monoclinic HfO2 (P21/c), N on O's site next to Y on Hf's site, charge +3, spin 1/2, on the O site with 3 Hf at a mean 2.08 Å, about C1 symmetry by DD-PBE0 on HSE06 geometries => net spin on all the Hf atoms 0.02 electrons, net spin on all the N atoms 0.66 electrons, net spin on all the O atoms 0.33 electrons, net spin on all the Y atoms 0.00 electrons